Simulation summary

FeAl6 (space group Cmcm), tantalum incorporated on the aluminum sublattice (site 2 of 3), 1 out of 24 by r2SCAN meta-GGA → length of lattice vector a 7.490 Å, lattice parameter b 6.430 Å, cell length c 8.586 Å, atomic volume change ΔΩ/Ω0 0.676 %
Y2InSn2 (space group P4/mbm) by r2SCAN meta-GGA → length of lattice vector a 7.811 Å, cell length c 4.420 Å
InTe (space group Fm-3m), Lu substituting for In, 1 in 16 by r2SCAN meta-GGA → length of lattice vector a 6.251 Å, average distance from the dopant site to its 6 nearest neighbors 3.036 Å, atomic volume change ΔΩ/Ω0 1.087 %
Hf2PdNi9 (space group P4/mmm) by r2SCAN meta-GGA → length of lattice vector a 3.668 Å, cell length c 10.99 Å
TaW2Mo (space group Pmmm) by r2SCAN meta-GGA → length of lattice vector a 3.195 Å, lattice parameter b 4.503 Å, cell length c 4.535 Å
uranium trisilicide (space group Pm-3m), lutetium incorporated on the uranium sublattice, 1 out of 8 by r2SCAN meta-GGA → length of lattice vector a 4.008 Å, average distance from the dopant site to its 12 nearest neighbors 2.829 Å, atomic volume change ΔΩ/Ω0 0.050 %
Mg3ZnS4 (space group P-43m) by r2SCAN meta-GGA → length of lattice vector a 5.594 Å
Ca3Pt8In (space group Cm) by r2SCAN meta-GGA → length of lattice vector a 9.333 Å, lattice parameter b 5.387 Å, cell length c 9.343 Å
Ti5P3 (space group P63/mcm), vanadium incorporated on the titanium sublattice (5-fold site), 1 out of 20 by r2SCAN meta-GGA → length of lattice vector a 7.258 Å, cell length c 5.041 Å, average distance from the dopant site to its 5 nearest neighbors 2.508 Å, atomic volume change ΔΩ/Ω0 -0.705 %
TaSiC2 (space group Cm), germanium incorporated on the silicon sublattice (site 1 of 2), 1 out of 12 by r2SCAN meta-GGA → length of lattice vector a 11.06 Å, lattice parameter b 3.258 Å, cell length c 6.156 Å, average distance from the dopant site to its 4 nearest neighbors 1.988 Å, atomic volume change ΔΩ/Ω0 0.602 %
Ta2V3Sn (space group P63/mmc), Ga substituting for Sn, 25% Ga by r2SCAN meta-GGA → length of lattice vector a 5.024 Å, cell length c 8.641 Å, average distance from the dopant site to its 12 nearest neighbors 2.767 Å, atomic volume change ΔΩ/Ω0 -1.736 %
Zn2HfO4 (space group Pbam), tantalum incorporated on the hafnium sublattice, 1 out of 4 by r2SCAN meta-GGA → length of lattice vector a 5.228 Å, lattice parameter b 9.628 Å, cell length c 3.239 Å, average distance from the dopant site to its 6 nearest neighbors 2.082 Å, atomic volume change ΔΩ/Ω0 -0.050 %
WMo3Se6Te2 (space group P-6m2) by r²SCAN+D3(BJ) → length of lattice vector a 3.358 Å, cell length c 26.59 Å
MgTe (space group R-3m) by r²SCAN+D3(BJ) → length of lattice vector a 4.622 Å, cell length c 21.32 Å
wolfram (space group Pm-3n), silver on a lattice site (14-fold site), 6.25% Ag doping by r2SCAN meta-GGA → length of lattice vector a 5.057 Å, average distance from the dopant site to its 14 nearest neighbors 2.946 Å, atomic volume change ΔΩ/Ω0 0.260 %
CsBr3 (space group R-3m) by HSE06 hybrid DFT → length of lattice vector a 6.655 Å, cell length c 12.57 Å, ρ 3.851 g cm⁻³, mean nearest-neighbour (NN) spacing 2.841 Å, shortest interatomic distance d_min 2.539 Å
Pb4SnSSe4 (space group R3m), arsenic incorporated on the sulfur sublattice, 1 out of 4 by r2SCAN meta-GGA → length of lattice vector a 4.301 Å, cell length c 53.06 Å, average distance from the dopant site to its 6 nearest neighbors 2.947 Å, atomic volume change ΔΩ/Ω0 -0.382 %
TiPbO4 (space group I41md) by r2SCAN meta-GGA → length of lattice vector a 6.743 Å, cell length c 6.410 Å
TiPdNi4 (space group F-43m), iron incorporated on the palladium sublattice, 1 out of 4 by r2SCAN meta-GGA → length of lattice vector a 6.593 Å, average distance from the dopant site to its 16 nearest neighbors 2.752 Å, atomic volume change ΔΩ/Ω0 0.052 %
MgTiTa (space group P4/nmm), tungsten incorporated on the tantalum sublattice, 1 out of 8 by r2SCAN meta-GGA → length of lattice vector a 3.273 Å, cell length c 10.70 Å, average distance from the dopant site to its 14 nearest neighbors 2.985 Å, atomic volume change ΔΩ/Ω0 -0.606 %
Lu2Si2O7 (space group C2/m), Ba substituting for Lu, 1 in 6 by r2SCAN meta-GGA → length of lattice vector a 6.871 Å, lattice parameter b 9.030 Å, cell length c 4.713 Å, average distance from the dopant site to its 6 nearest neighbors 2.666 Å, atomic volume change ΔΩ/Ω0 3.915 %
KNa2SbCl6 (space group R3) by DFT (PBEsol) → length of lattice vector a 7.151 Å, cell length c 19.05 Å
La2Pd2PAsO2 (space group P4mm) by r2SCAN meta-GGA → length of lattice vector a 4.201 Å, cell length c 8.314 Å
Zn3Mo2O9 (space group P21/m), tellurium incorporated on the molybdenum sublattice (site 2 of 2), 1 out of 4 by r2SCAN meta-GGA → length of lattice vector a 7.762 Å, lattice parameter b 7.106 Å, cell length c 8.343 Å, average distance from the dopant site to its 4 nearest neighbors 1.821 Å, atomic volume change ΔΩ/Ω0 -0.579 %
hexagonal elpasolite Cs2NaGaF6 by r2SCAN meta-GGA → length of lattice vector a 6.227 Å, cell length c 30.17 Å [measured: a = 6.22, c = 30.19 Å (12L elpasolite, Cs2NaCrF6 type)]
Pb8Sn2Se5Te5 (space group P1), sulfur incorporated on the tellurium sublattice (site 2 of 5), 1 out of 10 by DFT (PBEsol) → length of lattice vector a 4.399 Å, lattice parameter b 7.617 Å, cell length c 18.12 Å, average distance from the dopant site to its 6 nearest neighbors 3.045 Å, atomic volume change ΔΩ/Ω0 -1.116 %
TaW3S4Se4 (space group Cm), arsenic incorporated on the selenium sublattice (site 4 of 4), 1 out of 8 by r²SCAN+D3(BJ) → length of lattice vector a 25.36 Å, lattice parameter b 3.261 Å, cell length c 5.670 Å, average distance from the dopant site to its 3 nearest neighbors 2.575 Å, atomic volume change ΔΩ/Ω0 -0.278 %
Bi3SbSe3Te3 (space group Cm), arsenic incorporated on the bismuth sublattice (site 1 of 3), 1 out of 12 by r²SCAN+D3(BJ) → length of lattice vector a 7.314 Å, lattice parameter b 4.221 Å, cell length c 20.30 Å, average distance from the dopant site to its 6 nearest neighbors 2.993 Å, atomic volume change ΔΩ/Ω0 -0.910 %
TaSe2, Nb substituting for Ta in a sheet, 1 in 12 by r2SCAN meta-GGA → length of lattice vector a 3.471 Å, areal strain based on area per atom 0.185 %
NaPS3 (space group P21/m), oxygen incorporated on the sulfur sublattice (site 3 of 5), 1 out of 24 by HSE06 hybrid DFT → length of lattice vector a 6.893 Å, lattice parameter b 7.971 Å, cell length c 9.011 Å, average distance from the dopant site to its nearest neighbor 1.499 Å, atomic volume change ΔΩ/Ω0 -2.107 %
YMn6Ga2Sn4 (space group P6/mmm) by DFT (PBEsol) → length of lattice vector a 5.274 Å, cell length c 8.652 Å
AgCu2O4 (space group P-1), cadmium incorporated on the copper sublattice (site 1 of 2), 12.5% Cd doping by DFT (PBEsol) → length of lattice vector a 4.775 Å, lattice parameter b 3.517 Å, cell length c 5.215 Å, average distance from the dopant site to its 4 nearest neighbors 2.166 Å, atomic volume change ΔΩ/Ω0 -1.691 %